compound	system	functional	remark	0 K thermochemical limit for the reaction [eV]
the gas-phase ion-pair formation e⁻ + La(SH)3 → La(SH)2⁺ + SH⁻ + e⁻	-	B2GP-PLYP-D3(BJ)//ωB97X-D3(BJ)	not checked against measurements	7.44
the gas-phase dissociative electron attachment e⁻ + RuHF → RuF⁻ + H	-	CCSD(T)//ωB97X-D3(BJ)	not checked against measurements; a ground state's spin is unsure	1.30
F-loss channel forming MoH2F2⁻ in DEA to gaseous MoH2F3	-	B2GP-PLYP-D3(BJ)//ωB97X-D3(BJ)	not checked against measurements; a ground state's spin is unsure	2.98
gas-phase dissociative ionization e⁻ + SiCl3(NHMe) → SiCl2(NHMe) + Cl⁺ + 2 e⁻	-	B2GP-PLYP-D3(BJ)//ωB97X-D3(BJ)	not checked against measurements	17.57
gas-phase ion-pair formation e⁻ + IrCp(CO)(SMe2) → IrCp(SMe2)⁻ + CO⁺ + e⁻	-	ωB97M-V//ωB97X-D3(BJ)	not checked against measurements	16.44
the gas-phase dissociative electron attachment e⁻ + CF2ClI → CFClI + F⁻	-	r2SCAN-D4//ωB97X-D3(BJ)	not checked against measurements	1.38
gas-phase dissociative electron attachment e⁻ + SiHEt3 → SiHEt2 + C2H5⁻	-	CCSD(T)//ωB97X-D3(BJ)	not checked against measurements	3.94
gas-phase ion-pair formation e⁻ + Nb(NtBu)H2 → NbH2⁻ + NtBu⁺ (rearranged) + e⁻	-	ωB97M-V//ωB97X-D3(BJ)	not checked against measurements; unsure, as CCSD(T) disagrees; the double hybrid and the other functionals disagree	10.58
Cl-loss channel forming Sn(OH)⁻ in DEA to gaseous SnCl(OH)	-	r2SCAN-D4//ωB97X-D3(BJ)	not checked against measurements	3.23
gas-phase dissociative electron attachment e⁻ + TMDSO → CH3SiH(O)CH3 + SiHMe2⁻	parent molecule: 1,1,3,3-tetramethyldisiloxane	ωB97M-V//ωB97X-D3(BJ)	not checked against measurements	4.78
formation of the CO⁺/FeI2(CO)⁻ ion pair in electron collisions with free FeI2(CO)2 molecules	-	r2SCAN-D4//ωB97X-D3(BJ)	not checked against measurements; a ground state's spin is unsure	11.64
the gas-phase dissociative ionization e⁻ + In(MeCp)Me → InMe + MeCp⁺ + 2 e⁻	-	PBE0-D3(BJ)//ωB97X-D3(BJ)	not checked against measurements; a ground state's spin is unsure	9.02
gas-phase dissociative ionization e⁻ + AlMeI → AlI + CH3⁺ + 2 e⁻	-	B2GP-PLYP-D3(BJ)//ωB97X-D3(BJ)	not checked against measurements	11.26
dissociation of an isolated RhOF2 molecule into RhF2 and O⁻ upon capture of a free electron	-	CCSD(T)//ωB97X-D3(BJ)	not checked against measurements; some of this molecule's thresholds have a large triples correction	1.88
H⁻ + CFClI⁺ ion-pair channel of gas-phase CHFClI under electron impact	-	ωB97M-V//ωB97X-D3(BJ)	not checked against measurements	11.14
gas-phase electron-impact dissociative ionization e + LaCl3(PH3) → LaCl3⁺ + PH3 + 2e	-	B2GP-PLYP-D3(BJ)//ωB97X-D3(BJ)	not checked against measurements	10.92